DFT results

Q: What does DFT-r2SCAN give for a Zn atom (bonded to 4 O; 3.75 Å from the defect) at an O vacancy (charge 0; the missing O was bonded to 1 Ga and 3 Zn; nearest metals Zn at 1.4 Å, Zn at 1.8 Å, Zn at 1.8 Å, Ga at 3.2 Å and Zn at 3.2 Å) in a-GaZnO (Ga:Zn = 1:2) (remark: such values missed their lab check; a learned potential made the glass; includes a lasting rearrangement of the glass)?
A: The C_Q(⁶⁷Zn) is 33.7 MHz and the asymmetry ηQ of the quadrupole coupling tensor is 0.32.